Crystal, Symmetry, System, Theory, Remark, Result, expt.
Cs3Na3Bi2, P3m1, -, SCAN, doubtful: the gap is so narrow that the bands may be crossed or inverted, calculated minimum vertical band gap 0.032 eV, -
BaTi2O5 (BT2), "Pnma, no. 62", -, PBEsol, -, calculated minimum vertical band gap 2.970 eV, -
Hg2NI, P63/mmc, -, HSE06, -, calculated minimum vertical band gap 1.781 eV; direction-averaged hole mass mh (harmonic mean) 0.596 m0, -
C6H6Br2N2O, "P-1, no. 2", -, SOGGA11, -, calculated minimum vertical band gap 2.447 eV, -
rubidium lanthanum indium oxide (Rb2LaInO4), "P2/m, no. 10", lattice fixed to that of Rb2LaYO4, HSE06, -, calculated minimum vertical band gap 3.386 eV, -
Cu3AgCd2Si2Te8, C2, -, HSE06, -, calculated minimum vertical band gap 1.227 eV, -
CSi5, R32, -1% biaxial strain in the (0001) plane, HSE06, -, calculated minimum vertical band gap 1.390 eV; energy difference ΔE with respect to the unstrained lattice 3.223 meV per atom; ⟨σ∥⟩ (tension positive) -3.232 GPa, -
In2O3, Cmc21, "+3% biaxial strain in the (001) plane, other dimensions held", HSEsol, -, calculated minimum vertical band gap 2.341 eV, "unstrained In2O3 (bixbyite, Ia-3): band gap = 2.9 eV"
barium hafnium tin oxide (BaHfSn2O6), "P4mm, no. 99", -, PBEsol+U, -, calculated minimum vertical band gap 2.602 eV, -
calcium aluminum bismuth oxide (Ca2AlBiO6), "Fm-3m, no. 225", -, HSE06, -, calculated minimum vertical band gap 2.445 eV, -
CaYPTe, "R3m, no. 160", -, HSE06, -, calculated minimum vertical band gap 2.224 eV; direction-averaged hole mass mh (harmonic mean) 0.264 m0, -
Xe (xenon), "P63/mmc, no. 194", -, HSE06+D3, -, calculated minimum vertical band gap 7.383 eV; VRH shear modulus G 0.88 GPa; polycrystalline Young's modulus (Hill) 2.25 GPa; total energy with respect to the face-centered cubic phase 0.00 meV per atom; Poisson's ratio (Hill) 0.280, "Xe (fcc, Fm-3m): band gap = 9.3 eV"
InAl3P2SbAs, "Cm, no. 8", -2% isotropic strain within the (100) plane, optB86b-vdW, -, calculated minimum vertical band gap 0.957 eV, -
SrZrF6, Fm-3m, -, WC, -, calculated minimum vertical band gap 7.047 eV, -
Sc2Sb2Se3Te3, Pm, at 4 GPa, PBEsol+SOC, -, calculated minimum vertical band gap 0.262 eV, -
CuAlS2 (copper aluminium disulphide), "P42/m, no. 84", -, HSE06, -, calculated minimum vertical band gap 4.508 eV; direction-averaged hole mass mh (harmonic mean) 1.132 m0, "CuAlS2 (I-42d): hole mass = 1.1 m_e (single crystal, heavy holes, topmost valence band V1, from exciton translation mass 1.0-1.3, exciton reflectivity analysis); CuAlS2 (chalcopyrite, I-42d): band gap = 3.5 eV (direct)"